crystal  system  functional  remark  reaction barrier from the adsorbed state [eV]  transition-state level, with the zero of energy at the separated reactants [eV]
HfO2 (amorphous, 6.7 surface F per nm²)  reaction MoCl5 → MoCl4* + Cl*, 1.19 nm² supercell  optB88-vdW//r2SCAN+rVV10  r2SCAN+rVV10 missed its lab check on barriers; a lower path may exist; one patch of a glass that a learned potential made; the slab has a lower form  0.12  -1.49